Calculated properties

At the PET-MAD-S 1.6 (machine-learned potential) level, VW3CN3 in P3m1 shows a frequency of the lowest Γ-point optical mode (negative values denote imaginary frequencies) of 75.29 cm-1.

According to PET-MAD-S 1.6 (machine-learned potential), 4H-SiC has a frequency of the lowest Γ-point optical mode (negative values denote imaginary frequencies) of 191.0 cm-1.

At the EAM (force field) level, W6Mo in #69 shows a frequency of the lowest Γ-point optical mode (negative values denote imaginary frequencies) of 56.77 cm-1.

At the DFT-PBEsol level, Sc3Si2Cl in #164 shows a frequency of the lowest Γ-point optical mode (negative values denote imaginary frequencies) of 108.8 cm-1.

According to MACE-MPA-0 (machine-learned potential), ordered Mg0.5Cd0.25Zn0.25O in #166 has a frequency of the lowest Γ-point optical mode (negative values denote imaginary frequencies) of 85.31 cm-1.

According to DFT-PBEsol, InAlSb2 in P-4m2 (+0.8% uniaxial strain along [001]) has a frequency of the lowest Γ-point optical mode (negative values denote imaginary frequencies) of 47.51 cm-1.

At the DFT-PBEsol level, MgInAlO4 in R3m (+2% uniaxial strain along [1-100], other dimensions held) shows a frequency of the lowest Γ-point optical mode (negative values denote imaginary frequencies) of 117.0 cm-1.

At the DFT-PBEsol level, GaNbO4 in #65 shows a frequency of the lowest Γ-point optical mode (negative values denote imaginary frequencies) of 44.98 cm-1 and a mean clamped-ion dielectric constant of 5.660.

According to DFT-PBE, rhombohedral Sb in #166 (ε_biax = +2.4% in the (0001) plane) has a frequency of the lowest Γ-point optical mode (negative values denote imaginary frequencies) of 85.27 cm-1.

At the DFT-PBEsol level, LaCuOS in #129 (ε_biax = -2% in the (001) plane) shows a frequency of the lowest Γ-point optical mode (negative values denote imaginary frequencies) of 70.08 cm-1, a mean clamped-ion dielectric constant of 7.679 and an orientationally averaged refractive index in the long-wavelength limit of 2.771.

According to PET-OMAD-S (machine-learned potential), TiMoN in #160 has a frequency of the lowest Γ-point optical mode (negative values denote imaginary frequencies) of 187.9 cm-1.

According to MACE-MPA-0 (machine-learned potential), Li2TaVO6 in R3 (on the lattice of Li2TaNbO6) has a frequency of the lowest Γ-point optical mode (negative values denote imaginary frequencies) of 131.0 cm-1.